DFT results

- reduced-density amorphous InGaZnO₄ (ρ = 5.24 g cm⁻³), O atom (bonded to 1 In, 1 Ga and 1 Zn; 3.54 Å from the defect) at an O vacancy holding one H (charge -1; as H on metal; the missing O was bonded to 2 Ga and 2 Zn; nearest metals Ga at 1.8 Å, Zn at 2.5 Å, Ga at 2.9 Å, In at 3.3 Å and Zn at 3.5 Å): HSE06 on r²SCAN geometries (remark: such values missed their lab check; a learned potential made the glass; it may ionize in a larger cell; metals trap two of the electrons, and in HSE06 such forms are almost never as stable as charge +1; includes a lasting rearrangement of the glass) ¹⁷O C_Q 4.63 MHz